Computed values

| Formula | Space group | Method | Magnetic moment [μB per atom] |
|---|---|---|---|
| Ba3La4O9 | P-3m1 | r2SCAN | 0.00 |
| ULuSi | P4/nmm | r2SCAN | 0.18 |
| GaLuGeO5 | Pbam | r2SCAN | 0.00 |
| SnNb2B | P6_3/mmc | r2SCAN | 0.00 |
| AuPt2Cs | P6_3/mmc | r2SCAN | 0.00 |
| ZrTeI | Pmmn | r²SCAN+rVV10 | 0.00 |
| Ga5ScLu2O12 | I4_1/acd | r2SCAN | 0.00 |
| Fe2Y2Br | P-6m2 | PBE | 0.39 |